Ru₃Cu (Pm3̄m), (111) surface plane, 6.5 Å thick layer
functional: r2SCAN meta-GGA
density of states within about 0.2 eV of the Fermi level: 0.938 states/eV per atom
spin polarisation near the Fermi level: 21.93 %
largest spin moment on one atom: 0.729 μB

Ru₂TiTa (P4/mmm)
functional: PW91
density of states within about 0.2 eV of the Fermi level: 0.780 states/eV per atom
mean Fermi velocity: 3.129 10⁵ m/s

fcc Co, (111) surface plane, 12.2 Å thick layer
functional: DFT (PBE)
density of states within about 0.2 eV of the Fermi level: 0.982 states/eV per atom
spin polarisation near the Fermi level: -69.61 %
largest spin moment on one atom: 1.725 μB

ordered Hf₀.₅Ti₀.₅Se₂ (C2/m), ultrathin sheet, N = 3 layers
functional: DFT-LDA
density of states within about 0.2 eV of the Fermi level: 0.205 states/eV per atom